Simulation summary

Q: What does RPBE ΔSCF on r²SCAN+rVV10 geometries give for a C atom (bonded to 3 H and Al, and to Ti of the surface) of intact adsorbed AlMe2Cl on bare TiN(100) surface (surface coverage 0.86 nm⁻²) (remark: its lab check passed, but had no case like this)?
A: The BE(C 1s) relative to the Fermi edge with single-line experimental calibration is 284.44 eV.